Calculations on a single Mg atom adsorbed at the B step edge (triangular microfacet) of Zn(0001) with DFT-PBEsol (remark: the same calculation in r2SCAN+rVV10 missed its lab check on barriers) yield a hopping activation energy along the base of the step of 0.166 eV, an E$_{hop}$ for descent over the step (from the upper edge) of 0.068 eV and an energy barrier for an adatom at the upper step edge to descend by exchange with a step-edge atom of 0.009 eV. With r²SCAN+rVV10, we obtain for a single Ta adatom at a B step (with a triangular microfacet) of Ru(0001) (remark: this method missed its lab check on barriers; the slab's magnetism may be an artefact) a hopping activation energy along the base of the step of 0.708 eV, an E$_{ES}$ (hopping), descent saddle relative to terrace saddle of 0.218 eV and an excess energy of the exchange-descent transition state over the terrace-diffusion transition state of 0.203 eV.